DFT results

When K substituting for Cs in Cs2ZrBr5I [I4mm] (1 in 8) is calculated with hybrid DFT (HSE06) (remark: doubtful: it includes the strain energy of another functional's geometry), the substitution energy is 0.4 eV.